Simulation summary

| Crystal | Symmetry | Case | Theory | Remark | Result |
|---|---|---|---|---|---|
| Al₄NiRh₂ | R-3m | - | r2SCAN+rVV10 | - | density of states within about 0.2 eV of the Fermi level 0.268 states/eV per atom |
| OsTiHf₂ | P4/mmm | - | WC | - | density of states within about 0.4 eV of the Fermi level 1.138 states/eV per atom |
| Nb₂HfC₂ | C2/m | Na substituting for Hf (NaHf), 1/7 substitution | LDA | - | density of states within about 0.4 eV of the Fermi level 0.429 states/eV per atom |
| Sn₃PdLa₃Ge₂ | P31m | neutral Sn vacancy defect (VSn), supercell size: 27 atoms | PBEsol | - | density of states within about 0.4 eV of the Fermi level 0.562 states/eV per atom |
| rhombohedral Sb₂Te₃ | - | Si substituting for Te (SiTe) (3-fold site), x_Si = 8.33% | HSE06 | - | calculated gap between filled and empty levels 0.000 eV |
| half-Heusler PtTiGe | F-43m | - | PBEsol+DMFT | - | largest lasting moment of a d shell in the paramagnet 0.041 μB; largest instantaneous moment of a d shell 1.573 μB |
| Rh₃Ti | Pm-3m | Bi substituting for Ti (BiTi), 1/8 substitution | r2SCAN+SOC | - | density of states within about 0.4 eV of the Fermi level 0.807 states/eV per atom |
| WSnS4 | Cm | - | rVV10 | - | density of states within about 0.4 eV of the Fermi level 0.386 states/eV per atom |
| Bi₂Si₂O₇ | C2/m | - | PBEsol | - | formation energy -2.2 eV per atom |
| Sc2HfIr2 | P-3m1 | (11-20) surface, 4.5 Å film | PBEsol | - | work function 3.6 eV |
| Hf5N4 | I4/m | (001) surface, 9.1 Å film | r2SCAN+SOC | doubtful: it includes the strain energy of another functional's geometry | surface energy 1.7 J/m² |
| IrSc₃O | R-3c | - | PBEsol | - | bulk modulus 135 GPa |
| AlAg₃(001) | C2/c | thickness t = 7.0 Å | HSEsol | doubtful: it includes the strain energy of another functional's geometry | surface energy 1.0 J/m² |
| CrB-type NbB(100) | Cmcm | thickness t = 9.8 Å | r²SCAN | - | mean distance to the nearest neighbour 2.083 Å; distance between the film's outermost nuclei 8.033 Å; shortest distance between two atoms 1.776 Å |
| Sr3NbFe2O9 | P-3m1 | neutral Sr vacancy (site 2 of 2), 45-atom cell | v2-sregTM | - | density of states within about 0.4 eV of the Fermi level 0.193 states/eV per atom; spin polarisation near the Fermi level -33.52 %; net spin moment of the cell 23.29 μB; largest spin moment on one atom 3.398 μB |
| La2Ir4GeSi3 | P-4m2 | neutral Si vacancy (5-fold site), 30-atom cell, from the pure elements | PBEsol | - | formation energy 4.0 eV |
| double perovskite La₂MgGeO₆ | - | Nb substituting for La (NbLa), 1/8 substitution | PBEsol | - | substitution energy 6.2 eV |
| GaRuNi₃Y₄ | Cm | - | MACE-MPA-0 (machine-learned potential) | - | volume 20 Å³ per atom |
| CaMg2PAs | P3m1 | neutral Ca interstitial, 30-atom cell | r²SCAN | doubtful: the moment doesn't fit the electron count, so bands are partly filled on this k-mesh | net spin moment of the cell 0.669 μB; largest spin moment on one atom 0.042 μB |
| Pt₅Rh₆Ta(010) | Cmmm | thickness t = 11.6 Å | LDA | - | work function 5.3 eV |
| Na4MgSi2Se6 | C2 | neutral Cu interstitial, 26-atom cell | r²SCAN | - | largest shift of a host atom 0.384 Å |
| InPt₂Sc(110) | Fm-3m | thickness t = 6.9 Å | BLYP | - | calculated band gap 0.0 eV |
| AgP₃O₈ | C2/m | - | HSE06 | - | formation energy -1.9 eV per atom |
| Mg2C3 | Pnnm | (100) surface, 13.2 Å film | PBEsol+D3(BJ) | - | calculated smallest direct gap 1.319 eV |
| AgRaLiAs₂(100) | I-4m2 | thickness t = 6.9 Å | r²SCAN | - | work function 2.7 eV |
| Al₄RhIr₃(100) | I4/mmm | thickness t = 6.3 Å | r²SCAN | - | mean distance to the nearest neighbour 2.550 Å; distance between the film's outermost nuclei 4.391 Å; shortest distance between two atoms 2.511 Å |
| Ge₃SSeTe(010) | Cm | thickness t = 5.9 Å | LDA | doubtful: it includes the strain energy of another functional's geometry | surface energy 0.5 J/m² |
| AgSc₃Cd₂ | P4/mmm | - | rSCAN | - | calculated band gap 0.0 eV |
| FeCoPt | I4mm | (110) surface, 7.6 Å film | PBEsol+DMFT | - | largest lasting moment of a d shell in the paramagnet 2.754 μB; largest instantaneous moment of a d shell 2.920 μB |
| GaZn₂Ir₃(010) | Cmmm | thickness t = 6.4 Å | r²SCAN | - | mean distance to the nearest neighbour 2.570 Å; distance between the film's outermost nuclei 4.491 Å; shortest distance between two atoms 2.527 Å |
| RhKCs₂F₆ | Fm-3m | - | PBEsol | - | volume 18 Å³ per atom |
| GaBN₂(11-20) | P3m1 | thickness t = 8.6 Å | AM05 | - | electron affinity 2.8 eV |